Computed values

| Crystal | Space group | System | Method | Result |
|---|---|---|---|---|
| monoclinic Cd2MgBeTe3Se | Cm, monoclinic | - | DFT-r2SCAN | density 5.040 g/cm^3; mean distance to the closest neighbouring atom 2.511 Å; length of lattice vector a 8.745 Å; unit-cell edge length b 8.798 Å; lattice constant c 6.165 Å; interaxial angle β in the conventional cell 90.70 deg |
| orthorhombic NbW2 | Cmcm, orthorhombic | -2.4% biaxial strain in the (100) plane | DFT-r2SCAN | volume 16.0 Å^3/atom |